{"compound": "rutile TiO2", "space_group": "P42/mnm", "system": "vacancy of O, charge +1, spin 1/2, about Cs symmetry, nucleus: Ti with 5 O at 1.75 to 1.98 Å, 2.84 Å from the atom with the most spin", "method": "PBEsol on HSE06 geometries", "remark": "hardly checked against measurements for such a metal; the defect's images may have set the spin's place; its structure isn't quite that of the measured centre; the orbital term is left out, and may be large", "axial ⁴⁷Ti hyperfine coupling b (A∥ = a + 2b) [MHz]": -1.01}